Calculated properties

Q: What does r2SCAN+D3(BJ) give for TeY₅ (space group P4/mmm)?
A: The volume is 30 Å³ per atom.

Task: estimate the PBEsol result for the (110) surface of HfZrGa2 (space group I41md) (8.1 Å film).
Answer: computed band gap 0.0 eV

Task: estimate the PET-OMat-S (machine-learned potential) result for Fe3B4 (space group Immm).
Answer: volume 8 Å³ per atom

Task: estimate the HSE06 result for L10 RhV (110) (thickness t = 9.5 Å) (remark: doubtful: it includes the strain energy of another functional's geometry).
Answer: surface energy 2.7 J/m²